Simulation summary

| crystal | symmetry | case | experiment | theory | remark | result |
|---|---|---|---|---|---|---|
| WC-type ruthenium monoboride | - | (10-10) in-plane biaxial strain of +2%, no out-of-plane cell relaxation | - | r2SCAN meta-GGA | - | mean density of states in a window of roughly ±0.2 eV centred on E<sub>F</sub> 0.272 states/eV per atom; avg. Fermi velocity v<sub>F</sub> 6.720 10⁵ m/s; elastic strain energy 19.79 meV per atom; mean in-plane stress σ<sub>∥</sub> (positive = tensile) 14.97 GPa |
| Fe<sub>2</sub>P<sub>2</sub>O<sub>7</sub> (iron(II) pyrophosphate) | C2/m, #12 | - | - | MACE-MPA-0 (machine-learned potential) | doubtful: it relaxed to a cell whose proportions differ from the given one's by over 8% | lowest optical phonon frequency at Γ (imaginary shown as negative) 99.68 cm⁻¹ |
| KLiMgTe2 | I-4m2 | - | - | PET-OMAD-S (machine-learned potential) | - | second-order elastic constant C<sub>44</sub> 2.64 GPa; Poisson's ratio ν<sub>H</sub> in the Hill approximation 0.332 |
| CaNiSi<sub>2</sub> | R-3m, #166 | - | - | r2SCAN+rVV10 | - | ρλ figure of merit for basal-plane transport 13.72 10⁻¹⁶ Ω m²; ρ<sub>0λ</sub> along c 22.97 10⁻¹⁶ Ω m² |
| GePdTi | P-62m, #189 | (0001) in-plane biaxial strain of +3.6%, no out-of-plane cell relaxation | - | SevenNet-0 (machine-learned potential) | without LO-TO splitting | highest phonon wavenumber at q = 0 (without LO–TO splitting) 185 cm⁻¹ |
| As<sub>3</sub>PSe<sub>2</sub>Te<sub>2</sub>Zr<sub>4</sub> | P1, #1 | - | - | MACE-MPA-0 (machine-learned potential) | - | bulk modulus B<sub>0</sub> 72 GPa |
| Bi2N | R-3m | - | - | rVV10 | - | lowest optical phonon frequency at Γ (imaginary shown as negative) -113.9 cm⁻¹ |
| CsCl-type cesium iodide | - | pressurized to 2 GPa | CsI (CsCl type, Pm-3m) at ambient pressure: band gap = 6.1 eV | DFT (PBEsol) | - | theoretical band gap 3.79 eV |
| Au<sub>2</sub>Cu<sub>2</sub>SbSn | I4mm, #107 | - | - | MACE-MPA-0 (machine-learned potential) | - | bulk modulus B<sub>0</sub> 79 GPa |
| CdTe<sub>3</sub>Zn<sub>2</sub> | Cmc2<sub>1</sub>, #36 | - | - | SOGGA11-X | - | atomic volume 31.4 Å³ per atom |
| Pb<sub>4</sub>SSe<sub>2</sub>Te | C2/m, #12 | - | - | DFT (PBEsol) | - | theoretical band gap 0.31 eV |
| AuBiCsK | Ama2, #40 | - | - | r2SCAN meta-GGA | doubtful | low-frequency dielectric constant 12.7 |
| Ca5Mg | P-62m | - | - | HSE06 hybrid DFT | doubtful: it includes the strain energy of another functional's geometry | enthalpy of formation 0.04 eV/atom |
| C<sub>3</sub>GePb<sub>3</sub>Sn | R3m, #160 | - | - | DFT-LDA | - | mean density of states in a window of roughly ±0.2 eV centred on E<sub>F</sub> 0.413 states/eV per atom |
| Cs3RbTe2 | P-4m2 | - | - | DFT-LDA | - | low-frequency dielectric constant 5.9 |
| CaCuFTe | P4/nmm, #129 | ε<sub>biax</sub> = +1.5% in the (001) plane | - | DFT (PBEsol) | - | theoretical minimum direct band gap 1.692 eV |